Calculated properties

[r2SCAN+rVV10] SnNbTe2 (space group P-6m2), 119Sn Mössbauer spectrum: isomeric shift of Sn referred to CaSnO3 or SnO2 = 3.15 mm/s, ΔEQ(Sn) = -0.82 mm/s, principal EFG component Vzz at the Sn site = 9.89 ×10²¹ V/m², quadrupole asymmetry parameter for tin = 0.00